DFT results

Mn6O5F7 (P1); r2SCAN+U; nearest neighbours (Mn–O): 1.82 Å; nearest neighbours (Mn–F): 1.96 Å
Mg2Ni2Cu (P4/mbm); r²SCAN; field gradient Vzz (Mg): 1.68 ×10²¹ V/m²; field gradient's asymmetry (Mg): 0.83; quadrupole coupling size (Mg): 8.07 MHz; highest NQR line (Mg): 2.20 MHz; field gradient Vzz (Ni): -2.90 ×10²¹ V/m²; field gradient's asymmetry (Ni): 0.15